Simulation summary

rhombohedral AgNi2Co (R-3m, rhombohedral) was studied in PBEsol, where its elastic modulus C12 equals 142.7 GPa, its elastic modulus C13 equals 108.7 GPa, its elastic modulus C33 equals 316.2 GPa, its elastic modulus C44 equals 57.07 GPa, its highest spin magnetic moment among all atomic sites equals 1.795 μB and its isotropic Poisson ratio (VRH) equals 0.328.

monoclinic antimony(III) telluride (Sb2Te3) (P21/m, monoclinic) was studied in PBEsol+D3(BJ) (remark: doubtful: it includes the strain energy of another functional's geometry), where its E_f equals 0.01 eV atom⁻¹. In the lab, Sb2Te3 (rhombohedral, R-3m) shows a formation enthalpy of -56.5 kJ/mol (298 K).

Within PBEsol, rhombohedral TiAg3F7 (R3m, rhombohedral) (uniaxially strained by -1% along [11-20]) is found to have a strain-induced change in total energy of 0.132 meV atom⁻¹ and a stress along the uniaxial loading direction (positive for tension) of -0.300 GPa.

Within LDA, monoclinic AgNaF2 (P21/m, monoclinic) (uniaxially strained by +2% along [100]) is found to have a computed energy band gap of 0.71 eV.

Within MACE-MPA-0 (machine-learned potential), tetragonal MnRb2Cl5Br (I4mm, tetragonal) is found to have an elastic modulus C44 of 7.75 GPa, an isotropic Poisson ratio (VRH) of 0.255, a polycrystalline longitudinal elastic wave velocity vl of 2.705 km s⁻¹, a transverse wave speed cT in a polycrystalline solid of 1.552 km s⁻¹ and a θD from elastic constants of 166.0 K.

Within HSE06, cubic Cr4MnCaSe8 (F-43m, cubic) is found to have a CBM effective mass of 0.37 m_e.

tetragonal InZr2 (I4/mmm, tetragonal) was studied in r2SCAN, where its E_f equals -0.29 eV atom⁻¹.

Within r2SCAN+D3(BJ), trigonal Ga2Cu2S3Te (P3m1, trigonal) (remark: without LO-TO splitting) is found to have a top zone-centre optical mode of 288 cm⁻¹.

Within HSE06, rhombohedral La2OCl (R-3m, rhombohedral) (remark: without LO-TO splitting) is found to have a top zone-centre optical mode of 329 cm⁻¹.

GaAlB2N4 (R3m) (+2% biaxial strain in the (0001) plane) was studied in mBEEF, where its strain-induced change in total energy equals 11.10 meV atom⁻¹ and its average in-plane normal stress (+ tensile, − compressive) equals 11.59 GPa.

Within PBEsol, BaMgAu (P4/nmm) is found to have an E_f of -0.54 eV atom⁻¹.

MgZn2S3 (I-4m2) (+1.5% shear strain between [001] and [110]) was studied in LDA, where its computed smallest valence-to-conduction band gap at the same k-point equals 2.191 eV.

tetragonal AuPt5 (P4/mmm, tetragonal) was studied in WC, where its DOS within ~0.2 eV of EF equals 1.518 states/eV per atom.

monoclinic Bi2Mg2O7 (C2/m, monoclinic) (constrained to the Mg2V2O7 lattice) was studied in r2SCAN, where its average nearest-neighbor distance equals 1.944 Å and its Bi-site bond length averaged over the 4 nearest neighbours equals 1.946 Å.

tetragonal Co3Fe2Mn (P4/mmm, tetragonal) (+2.4% equibiaxial strain in (110)) was studied in r2SCAN, where its frequency of the lowest Γ-point optical mode (negative values denote imaginary frequencies) equals 140.5 cm⁻¹.

Within vdW-DF3-opt1, tetragonal Li7O2I3 (I4/mmm, tetragonal) is found to have a CBM effective mass of 0.86 m_e.